| formula | case | method | remark | min. d(O–Ti), adsorbate O to surface Ti [Å] | maximum adsorption-induced Si–O bond length change [Å] | maximum adsorption-induced C–O bond length change [Å] |
|---|---|---|---|---|---|---|
| Si(OEt)4 adsorbed on bare TiN(111), ending in Ti | non-dissociative adsorption, θ = 0.68 nm⁻² | r²SCAN+rVV10 | the slab's magnetism is unchecked; the slab's magnetism is probably much exaggerated; at best metastable, as a reacted form is lower in r2SCAN+rVV10 | 2.10 | 0.080 | 0.032 |